Computed values

formula & space group & case & functional & heat of formation [eV per atom] \\
\hline
HoRh6Sb4 & P-6m2 & - & r2SCAN meta-GGA & -0.63 \\
S₂O₅F₂ & P4̄2₁c & - & r²SCAN+rVV10 & -1.45 \\
Pd₃Ga & Pm3̄m & - & r2SCAN meta-GGA & -0.45 \\
W₃Be₂B₂ & Immm & - & r2SCAN meta-GGA & -0.31 \\
Co₂₈Al₁₄Si₂₈S & P3 & NM calculation & r2SCAN meta-GGA & -0.41 \\
ScNbO4 & C2/c & - & r2SCAN meta-GGA & -3.34 \\
AcMg6Au4 & P-6m2 & - & r2SCAN meta-GGA & -0.61 \\
Fe₅Ga₂Si & I4/mmm & - & r2SCAN meta-GGA & -0.12 \\
HfTa₃B₄ & Pmm2 & - & r2SCAN meta-GGA & -0.86 \\
Hg & Pm3̄m & - & r2SCAN meta-GGA & 0.00 \\
La₂Mg₂GeO₇ & P4̄2₁m & - & r2SCAN meta-GGA & -2.99 \\
Ti₃AlB₄ & P6̄m2 & - & DFT (PBEsol) & -0.94 \\